We ran SG4 on the (1 0 0) surface plane of AuYO [P4/nmm] (3.8 Å thick) (remark: doubtful: it includes the strain energy of another functional's geometry) and found that its surface energy σ is 0.95 J/m2.
We ran DFT-HSE06 on the (11-20) surface of NaGeBiTe3 [P3m1] (6.5 Å film) and found that its surface energy σ is 0.36 J/m2.
We ran DFT-HSE06 on the (0001) surface plane of SnPd6Ca2 [P-3m1] (6.0 Å thick) (remark: doubtful: it includes the strain energy of another functional's geometry) and found that its surface energy σ is 0.80 J/m2.
When the (10-10) surface of VIrGa [P-62m] (18.6 Å film) is calculated with HISS (remark: doubtful: it includes the strain energy of another functional's geometry), the surface energy σ is 2.84 J/m2.